First-principles data

Q: What does SevenNet-0 (machine-learned potential) give for rhombohedral KMgN3O6 (space group R3, rhombohedral)?
A: The lowest optical phonon at the zone centre (negative if imaginary) is 58.14 cm⁻¹.

Q: What does r²SCAN give for SnSi7C2Ge6 (space group Imm2)?
A: The lattice constant a is 7.538 Å, the lattice constant b is 7.585 Å, the lattice constant c is 10.65 Å, the density is 4.228 g/cm³ and the mean distance to the nearest neighbour is 2.200 Å.

Task: estimate the GGA-PBEsol result for tetragonal CsI2N6Rb3 (space group P4, tetragonal) (remark: doubtful).
Answer: hole mass (harmonic mean over directions) 1.295 m_e

Q: What does GGA-PBEsol give for ZrHf2SSe5 (space group P3m1) (on the lattice of ZrPt2SSe5)?
A: The calculated band gap is 0.00 eV.

Task: estimate the optB88-vdW result for monoclinic Ca2Co3FeP2Si2 (space group C2, monoclinic) (-1.2% biaxial strain in the (001) plane).
Answer: calculated band gap 0.00 eV

Task: estimate the PET-OMAD-S (machine-learned potential) result for trigonal Hg4Pb3S4Sn (space group P3m1, trigonal).
Answer: formation energy -0.25 eV per atom

Task: estimate the GGA-PBEsol result for rhombohedral Al5AsPSb3 (space group R3m, rhombohedral).
Answer: hole mass (harmonic mean over directions) 0.211 m_e

Q: What does GAM give for Ti6Zn2C (space group P-62m)?
A: The density of states within about 0.2 eV of the Fermi level is 1.252 states/eV per atom.

Task: estimate the r²SCAN result for orthorhombic B2CoPt (space group Amm2, orthorhombic).
Answer: formation energy -0.04 eV per atom

Q: What does GGA-PBEsol give for CsRbGeBr4 (space group I4mm) (+2% biaxial strain in the (110) plane, other dimensions held)?
A: The lowest optical phonon at the zone centre (negative if imaginary) is 19.24 cm⁻¹.

Q: What does SCAN+rVV10 give for hexagonal Al5CuY3 (space group P-62m, hexagonal)?
A: The density of states within about 0.2 eV of the Fermi level is 0.387 states/eV per atom.

Task: estimate the SevenNet-0 (machine-learned potential) result for hexagonal InRe (space group P6/mmm, hexagonal) (on the lattice of MnIn) (remark: without LO-TO splitting).
Answer: highest zone-center phonon frequency 190 cm⁻¹

Task: estimate the rev-vdW-DF2 result for tetragonal AgAu (space group P4/nmm, tetragonal).
Answer: formation energy -0.03 eV per atom
As measured, Ag0.5Au0.5 (alloy, Fm-3m) has a formation enthalpy of -0.95 kcal/mol, or -0.0412 eV/atom (solid solution).

Task: estimate the HSE result for ZnGa2Se4 (space group P-42m).
Answer: lowest optical phonon at the zone centre (negative if imaginary) 77.58 cm⁻¹

Q: What does r²SCAN give for LaNiSiN (space group P4/nmm)?
A: The resistivity from phonons at 300 K (in the basal plane) is 16.74 μΩ cm, the resistivity from phonons at 300 K (along c) is 43.22 μΩ cm, the electron-phonon coupling constant λ is 0.333 and the electrons' mean free path at 300 K is 6.767 nm.

Q: What does PET-OMAD-S (machine-learned potential) give for trigonal Al2CaSiSn (space group P3m1, trigonal)?
A: The formation energy is -0.25 eV per atom.

Task: estimate the PET-MAD-S 1.6 (machine-learned potential) result for cubic CuPdScSn (space group F-43m, cubic).
Answer: lowest optical phonon at the zone centre (negative if imaginary) 92.86 cm⁻¹

Q: What does rev-vdW-DF2 give for trigonal NbSe4Ti (space group P-3m1, trigonal)?
A: The elastic constant C33 is 45.63 GPa, the elastic constant C44 is 15.72 GPa and the Poisson's ratio (Hill average) is 0.227.

Q: What does GGA-PBEsol give for Ca2AlGaSb2O10 (space group C2) (remark: without LO-TO splitting)?
A: The highest zone-center phonon frequency is 826 cm⁻¹.

Task: estimate the GGA-PBEsol result for Nb2Pd (space group I4/mcm) (-2.4% biaxial strain in the (001) plane).
Answer: lowest optical phonon at the zone centre (negative if imaginary) 89.60 cm⁻¹

Task: estimate the PET-MAD-S 1.6 (machine-learned potential) result for tetragonal ordered ZnS0.2Te0.8 (space group I-4, tetragonal) (remark: without LO-TO splitting).
Answer: highest zone-center phonon frequency 280 cm⁻¹

Q: What does HSE give for cubic AuBa2O6Sc (space group Fm-3m, cubic)?
A: The formation energy is -2.08 eV per atom.

Q: What does PET-MAD-S 1.6+D3(BJ) (machine-learned potential) give for trigonal AgTe2Y (space group P3m1, trigonal)?
A: The formation energy is -1.08 eV per atom.

Task: estimate the r2SCAN+rVV10 result for orthorhombic PtS4Sn (space group Imma, orthorhombic).
Answer: formation energy -0.57 eV per atom